Computed values

BW2 [I4/mcm, No. 140] | AM05 | average DOS within approximately ±0.4 eV of the Fermi level: 0.546 states/eV per atom
ordered PtS0.75Se0.75Te0.5 [P1, No. 1], substitutional arsenic on the tellurium site (As_Te) (site 1 of 2), 1 out of 4 | vdW-DF | average DOS within approximately ±0.4 eV of the Fermi level: 0.308 states/eV per atom
UCuAs2 [P4/nmm], Ni substituting for Cu, 1 in 8 | DFT (LDA) | average DOS within approximately ±0.4 eV of the Fermi level: 1.630 states/eV per atom | spin polarization P close to the Fermi level: 71.41 % | net spin magnetization integrated over the cell: 16.12 μB | largest local spin magnetic moment μ_spin: 1.786 μB
Ni3Ta2 [P4/nmm, No. 129] | r2SCAN+SOC | average DOS within approximately ±0.4 eV of the Fermi level: 0.466 states/eV per atom